According to PW91, Ba2PbHfO6 (barium lead hafnium oxide) in Fm-3m (on the lattice of Ba2PbTiO6) has a calculated band gap of 2.3 eV.

At the DFT-PBE level, Sn3GeSi2 in P3m1 (-1% biaxial strain in the (10-10) plane) shows a lattice constant c of 10.47 Å, a density of 4.776 g/cm³, a mean distance to the nearest neighbour of 2.555 Å, a shortest distance from Sn to its first shell of neighbours of 2.613 Å, a longest distance from Sn to its first shell of neighbours of 2.844 Å and a strain normal to the (10-10) plane of 0.601 %.